DFT results

| Formula | Symmetry | Case | Theory | Remark | γ_surf [J/m2] |
|---|---|---|---|---|---|
| ZnSr₂PAs(100) | Cmc2₁, orthorhombic | 6.3 Å thick layer | HSE06 | doubtful: it includes the strain energy of another functional's geometry | 0.95 |
| Cu₂O₃(010) | Fdd2, orthorhombic | 11.9 Å thick layer | r²SCAN | - | 1.38 |